Computed values

At the ωB97M-V//ωB97X-D3(BJ) level, the vapor-phase conversion of ReF₆ and AlI₃ into ReF₅I and AlFI₂ by exchange of ligands shows an Eckart tunneling coefficient of the highest-lying transition state at 100 °C of 1, an Eckart tunneling coefficient of the highest-lying transition state at 200 °C of 1, an Eckart tunneling coefficient of the highest-lying transition state at 300 °C of 1 and an Eckart tunneling coefficient of the highest-lying transition state at 400 °C of 1.

At the r2SCAN+rVV10 level, the band of the bend of OH bonded to Si (mixed with the Si-O stretch of OH bonded to Si; motion of the slab's own bonds; the highest in wavenumber of 3 such; 2 modes per cell) at the reacting site before the step O-H* + O-Si(nPr)Cl2* → (O)2Si(nPr)Cl* + HCl (earlier: Si(nPr)Cl3 binds at O-H and loses Cl as HCl) on amorphous SiO₂ with a surface OH density of 4.1 nm⁻² (slab model with a cell area of 1.5 nm²) (remark: not checked against measurements; one small patch, and a learned potential made the glass) shows a per-cell infrared absorption intensity for light polarized normal to the surface of 32 km/mol.